DFT results

neutral hydrolysis of the Ta–N bond of TaO(OH)2-NHTaO(OH)2 (a model cluster for the oxidized tantalum nitride surface) in water, hydrolysis in pure water, 3 additional explicit water molecules / r²SCAN-D4/SMD//B3LYP-D4 (remark: this method missed its lab check; includes the metal's uptake of water; the metal may hold too few waters; forms with a further bridge, which can be much lower, were left out) / Gibbs energy of the transition state relative to the separated reactants (Ta-N breaks, 25 °C) -75.5 kJ/mol / Gibbs energy of the product complex relative to the separated reactants (25 °C) -168.0 kJ/mol